DFT (r2SCAN) predicts that CaMg₅P₄ (P3̄m1, No. 164) has a mean phonon frequency (Ca) of 171 cm-1, a mean phonon frequency (Mg) of 237 cm-1 and a mean phonon frequency (P) of 245 cm-1.
DFT (r2SCAN) predicts that RuSbAs (Pmn21) has an elastic constant (C44) of 132 GPa, an elastic constant (C55) of 119 GPa and an elastic constant (C66) of 63.3 GPa.
r2SCAN+U predicts that VMoO₅ (Cm, No. 8) (remark: without LO-TO splitting) has a highest zone-center phonon frequency of 951 cm⁻¹.
HSE06 + SOC gives electrons in MgInGaSe4 (I-4) a Seebeck coefficient at 900 K (doping 1e+18 per cm³) of -440 μV/K, a Seebeck coefficient at 900 K (doping 1e+19 per cm³) of -247 μV/K and a Seebeck coefficient at 900 K (doping 1e+20 per cm³) of -94 μV/K.
DFT (r2SCAN) predicts that Nb₂Te (P4/nmm, No. 129) has an electron phonon coupling lambda of 1.07, a three lowest branches share of lambda of 39 %, a superconducting temperature of 9.7 K, a superconducting temperature anisotropic of 11 K, a superconducting temperature by McMillan's formula of 9.8 K and a superconducting temperature by Allen and Dynes formula of 10 K.
DFT (r2SCAN) predicts that the Sc 2p core level of BiScUO₆ (P3̄1c, No. 163) (reference: scandium, in space group 194) has a binding energy from the valence band top of 398.91 eV, a binding energy shift of 0.61 eV, an initial state part of the shift of -1.76 eV and a screening part of the shift of 2.37 eV.
r2SCAN + SOC predicts that holes in HfTiO₄ (I4₁md, No. 109) has a highest power factor over relaxation time (300 K) of 6.0 ×10¹⁰ W/(m K² s), a highest power factor over relaxation time (600 K) of 16 ×10¹⁰ W/(m K² s) and a highest power factor over relaxation time (900 K) of 30 ×10¹⁰ W/(m K² s).
DFT (r2SCAN) gives SrMg₂Pd (Cmcm, No. 63) a plasma energy (a) of 4.5 eV, a plasma energy (b) of 3.5 eV and a plasma energy (c) of 5.4 eV.
HSE06 + SOC predicts that electrons in Tl₂PdSe₂ (Pbam, No. 55) has a Seebeck coefficient at 900 K (doping 1e+18 per cm³) of -85 μV/K, a Seebeck coefficient at 900 K (doping 1e+19 per cm³) of -103 μV/K, a Seebeck coefficient at 900 K (doping 1e+20 per cm³) of -205 μV/K and a Seebeck coefficient at 900 K (doping 1e+21 per cm³) of -128 μV/K.
r2SCAN + SOC gives electrons in BaSnO₂ (P2₁/c, No. 14) a highest power factor over relaxation time (with a coefficient of at least 100 microvolt per K, 300 K) of 4.9 ×10¹⁰ W/(m K² s).
r2SCAN + SOC predicts that holes in α-B2O3 (P3121) (remark: The holes are so heavy that they may hop rather than move in bands, which the calculation assumes) has a Seebeck coefficient at 900 K (doping 1e+18 per cm³) of 946 μV/K, a Seebeck coefficient at 900 K (doping 1e+19 per cm³) of 748 μV/K, a Seebeck coefficient at 900 K (doping 1e+20 per cm³) of 550 μV/K and a Seebeck coefficient at 900 K (doping 1e+21 per cm³) of 352 μV/K.
DFT (r2SCAN) gives CaMg₂MnS₄ (I4/mmm, No. 139) (remark: without LO-TO splitting) a highest zone-center phonon frequency of 351 cm⁻¹.
DFT (r2SCAN) predicts that ZrNiGe half-Heusler (at 600 K) has a frequency below which heat is carried (50%) of 116 cm-1 and a frequency below which heat is carried (90%) of 200 cm-1.
DFT (r2SCAN) predicts that SrSi₂O₅ (Cmce, No. 64) has a static dielectric constant of 12.4.
r2SCAN+rVV10 gives BiSeCl (Pnma, No. 62) (at 300 K) a lattice thermal conductivity (a) of 0.79 W/(m K), a lattice thermal conductivity (b) of 2.4 W/(m K) and a lattice thermal conductivity (c) of 0.62 W/(m K).
r2SCAN + SOC gives electrons in AgAuTe4 (P2/c) (remark: The undoped crystal's own electrons and holes change the coefficient by 10 μV/K or more up to 10¹⁹ per cm³ at 300 K, up to 10²⁰ at 600 K and up to 10²⁰ at 900 K, and the second set's often at heavier doping and lower temperature too. Those values, of which some even have their sign reversed, hang on the overlap, and on giving electrons and holes the same relaxation time. r2SCAN can close a real gap. HSE06 gives these bands a gap of 0.05 eV) a highest power factor over relaxation time (with a coefficient of at least 100 microvolt per K, 600 K) of 32 ×10¹⁰ W/(m K² s).